r2SCAN on HSE06 geometries gives a defect pair of a P-for-Ge substitution and a Si vacancy in zinc-blende Si0.5Ge0.5 in F-43m (an ordered alloy, charge -2, spin 1/2, about Cs symmetry, nucleus: Si with 4 Ge at 2.40 to 2.42 Å, 6.32 Å from the atom with the most spin, mean of 2 alike) a Voronoi atomic spin population ρ of 0.019 electrons. DD-PBE0 on HSE06 geometries predicts that an interstitial H atom in diamond cubic Si in Fd-3m (charge 0, spin 1/2, about D3d symmetry, nucleus: Si with 4 Si at 2.35 to 2.36 Å, 5.69 Å from the atom with the most spin, mean of 6 alike) (remark: this charge is never the stable one; probably depends on the cell's size) has a Voronoi atomic spin population ρ of 0.012 electrons. DD-PBE0 on HSE06 geometries predicts that Si on the C site in 4H-SiC (4H polytype, charge +1, spin 1/2, on the quasi-cubic site of C, about C1 symmetry, nucleus: Si with 4 Si at 2.16 to 2.22 Å, part of the defect and with the most spin) has a Voronoi atomic spin population ρ of 0.233 electrons. HSE predicts that B on Si's site next to interstitial Cu in alpha-quartz SiO2 in P3221 (charge -1, spin 1/2, about C2 symmetry, nucleus: Si with 4 O at 1.65 to 1.71 Å and 1 Cu at 2.34 Å, 2.34 Å from the atom with the most spin) (remark: this charge is never the stable one) has a Voronoi atomic spin population ρ of 0.229 electrons, a s-orbital spin population in the atom's PAW sphere of 0.034 electrons, a p-orbital spin population in the atom's PAW sphere of 0.056 electrons and a d-orbital spin population in the atom's PAW sphere of 0.024 electrons. PBEsol on HSE06 geometries gives interstitial Pt in β-Si3N4 in P63/m (charge -1, spin 1/2, about C3h symmetry, nucleus: Si with 4 N at 1.73 to 1.74 Å, 6.06 Å from the atom with the most spin, mean of 6 alike) (remark: this charge is never the stable one) a Voronoi atomic spin population ρ of 0.001 electrons. r2SCAN on HSE06 geometries predicts that a defect pair of a C-for-O substitution and an O vacancy in m-HfO2 (charge -1, spin 1/2, on the O site with 4 Hf at a mean 2.20 Å and the O site with 3 Hf at a mean 2.08 Å, about C1 symmetry, nucleus: Hf with 5 O at 2.06 to 2.30 Å and 1 C at 2.09 Å, 3.43 Å from the atom with the most spin) has a Voronoi atomic spin population ρ of 0.146 electrons. r2SCAN on HSE06 geometries predicts that a vacancy of Hf next to a vacancy of O in HfSiO4 in I41/amd (charge -3, spin 1/2, about Cs symmetry, nucleus: Hf with 8 O at 2.11 to 2.26 Å, 3.65 Å from the atom with the most spin) has a Voronoi atomic spin population ρ of 0.013 electrons. DD-PBE0 on HSE06 geometries gives a defect pair of an As vacancy and a Ga vacancy in zinc-blende GaAs in F-43m (charge +1, spin 1/2, about Cs symmetry, nucleus: Ga with 4 As at 2.41 to 2.51 Å, 4.6 Å from the atom with the most spin, mean of 2 alike) (remark: sensitive to the k-mesh) a Voronoi atomic spin population ρ of 0.000 electrons. DD-PBE0 on HSE06 geometries gives a P-for-O substitution in β-Ga2O3 in C2/m (charge 0, spin 1/2, on the O site with 3 Ga at a mean 1.91 Å, about Cs symmetry, nucleus: P with 3 Ga at 2.20 to 2.28 Å, part of the defect and with the most spin) (remark: this charge is never the stable one) a Voronoi atomic spin population ρ of 0.669 electrons. r2SCAN on HSE06 geometries predicts that interstitial F next to interstitial F in InGaZnO4 in P2/m (Ga and Zn ordered in rows, charge -1, spin 1/2, about Cs symmetry, nucleus: Zn with 6 O at 2.00 to 2.29 Å, 2.24 Å from the atom with the most spin) (remark: this charge is never the stable one) has a Voronoi atomic spin population ρ of 0.015 electrons. r2SCAN on HSE06 geometries predicts that a defect pair of substitutional O and a vacancy in cubic diamond (C) (charge -2, spin 1, about Cs symmetry, nucleus: C with 3 C at 1.49 to 1.50 Å, with the most spin) has a Voronoi atomic spin population ρ of 0.546 electrons. r2SCAN on HSE06 geometries predicts that a defect pair of an interstitial H atom and an interstitial H atom in baddeleyite (ZrO2) (charge -1, spin 1/2, about C1 symmetry, nucleus: Zr with 7 O at 2.08 to 2.26 Å, 3.24 Å from the atom with the most spin) (remark: this charge is never the stable one) has a Voronoi atomic spin population ρ of 0.132 electrons.